{"formula": "monoclinic CoNiAl2", "sg": "P2/m, monoclinic", "xc": "MEAM (force field)", "G_Hill [GPa]": 86.63, "Hill Young's modulus E_H [GPa]": 220.1, "Hill-averaged Poisson ratio": 0.271, "longitudinal acoustic velocity (polycrystalline average) [km s⁻¹]": 6.771, "aggregate shear-wave velocity V_S [km s⁻¹]": 3.798, "θ_D from the mean sound velocity [K]": 551.8}
{"formula": "rhombohedral BiRu2AlO6", "sg": "R3, rhombohedral", "xc": "PET-OMat-S (machine-learned potential)", "G_Hill [GPa]": 42.66, "Hill Young's modulus E_H [GPa]": 119.0, "C11 [GPa]": 270.0, "C12 [GPa]": 162.4, "C13 [GPa]": 164.0, "C33 [GPa]": 202.4}
{"formula": "InGaSb2", "sg": "Ima2", "xc": "SevenNet-0 (machine-learned potential)", "G_Hill [GPa]": 12.97, "Hill Young's modulus E_H [GPa]": 34.78, "maximum zone-centre vibrational frequency of the computational cell [cm-1]": 170.8, "energy difference ΔE with respect to the P-4m2 ordered configuration [meV/atom]": 1.765, "Hill-averaged Poisson ratio": 0.341, "Vickers hardness (empirical model) [GPa]": 1.958}
{"formula": "fcc palladium", "xc": "EAM (force field)", "G_Hill [GPa]": 49.37, "Hill Young's modulus E_H [GPa]": 136.6, "C11 [GPa]": 232.8, "C12 [GPa]": 175.7, "C44 [GPa]": 71.29, "measured": "shear modulus = 50 GPa (fcc, 293 K), Young's modulus = 121 GPa, C11 = 234 GPa, C12 = 176.1 GPa (fcc), C44 = 71.7 GPa (fcc, 298 K)"}
{"formula": "zinc-blende SnC", "sg": "F-43m", "xc": "LDA", "G_Hill [GPa]": 105.2, "Hill Young's modulus E_H [GPa]": 254.2, "C11 [GPa]": 237.2, "C12 [GPa]": 99.10, "C44 [GPa]": 139.5, "Hill-averaged Poisson ratio": 0.208}
{"formula": "trigonal K1.5Na0.5SeO4", "xc": "PBEsol", "G_Hill [GPa]": 17.65, "Hill Young's modulus E_H [GPa]": 44.38, "C11 [GPa]": 55.87, "C12 [GPa]": 21.09, "C13 [GPa]": 12.64}
{"formula": "cubic lanthanum nitride (LaN)", "sg": "Fm-3m, cubic", "case": "keeping the TmN lattice", "xc": "PET-OMat-S (machine-learned potential)", "G_Hill [GPa]": 48.67, "Hill Young's modulus E_H [GPa]": 138.7, "C11 [GPa]": 557.6, "C12 [GPa]": 180.8, "C44 [GPa]": 9.95, "Hill-averaged Poisson ratio": 0.425}
{"formula": "trigonal Ge2Si", "sg": "P3m1, trigonal", "xc": "PET-OMat-S (machine-learned potential)", "G_Hill [GPa]": 49.70, "Hill Young's modulus E_H [GPa]": 119.5, "C11 [GPa]": 140.7, "C12 [GPa]": 34.38, "C13 [GPa]": 25.85, "C33 [GPa]": 148.3}
{"formula": "tetragonal YInN2", "sg": "P4/mmm, tetragonal", "xc": "MACE-MPA-0 (machine-learned potential)", "G_Hill [GPa]": 91.48, "Hill Young's modulus E_H [GPa]": 227.6, "C11 [GPa]": 304.4, "C12 [GPa]": 67.97, "C13 [GPa]": 88.39, "C33 [GPa]": 240.1}
{"formula": "HgZnS2", "sg": "P3m1", "xc": "MACE-MPA-0+D3(BJ) (machine-learned potential)", "G_Hill [GPa]": 18.27, "Hill Young's modulus E_H [GPa]": 50.02, "C11 [GPa]": 89.65, "C12 [GPa]": 44.45, "C13 [GPa]": 47.22, "C33 [GPa]": 120.2}
{"formula": "orthorhombic Hf3Nb5N8", "sg": "Pmm2, orthorhombic", "xc": "PET-OMat-S (machine-learned potential)", "G_Hill [GPa]": 156.8, "Hill Young's modulus E_H [GPa]": 399.6, "Hill-averaged Poisson ratio": 0.275, "longitudinal acoustic velocity (polycrystalline average) [km s⁻¹]": 6.992, "aggregate shear-wave velocity V_S [km s⁻¹]": 3.898, "θ_D from the mean sound velocity [K]": 577.8}
{"formula": "LiCd2", "sg": "P6/mmm", "xc": "PET-OMat-S (machine-learned potential)", "G_Hill [GPa]": 12.00, "Hill Young's modulus E_H [GPa]": 32.49, "C11 [GPa]": 74.08, "C12 [GPa]": 41.74, "C13 [GPa]": 9.52, "C33 [GPa]": 69.12}
{"formula": "orthorhombic ordered AlP0.75As0.25", "sg": "Pmm2, orthorhombic", "xc": "PET-MAD-S 1.6 (machine-learned potential)", "G_Hill [GPa]": 45.66, "Hill Young's modulus E_H [GPa]": 114.2, "Hill-averaged Poisson ratio": 0.250, "Vickers hardness (empirical model) [GPa]": 6.895, "longitudinal acoustic velocity (polycrystalline average) [km s⁻¹]": 7.108, "aggregate shear-wave velocity V_S [km s⁻¹]": 4.102}
{"formula": "orthorhombic ordered InP0.4As0.6", "sg": "Imm2, orthorhombic", "xc": "PET-MAD-S 1.6 (machine-learned potential)", "G_Hill [GPa]": 26.37, "Hill Young's modulus E_H [GPa]": 68.88, "Hill-averaged Poisson ratio": 0.306, "Vickers hardness (empirical model) [GPa]": 3.982, "longitudinal acoustic velocity (polycrystalline average) [km s⁻¹]": 4.244, "aggregate shear-wave velocity V_S [km s⁻¹]": 2.244}
{"formula": "tetragonal CoNi2Cu2", "sg": "I4/mmm, tetragonal", "xc": "MACE-MPA-0 (machine-learned potential)", "G_Hill [GPa]": 74.77, "Hill Young's modulus E_H [GPa]": 195.4, "C11 [GPa]": 292.4, "C12 [GPa]": 70.65, "C13 [GPa]": 132.1, "C33 [GPa]": 263.4}
{"formula": "monoclinic ZnAl2P2I2", "sg": "C2, monoclinic", "xc": "MACE-MPA-0 (machine-learned potential)", "G_Hill [GPa]": 12.57, "Hill Young's modulus E_H [GPa]": 31.30}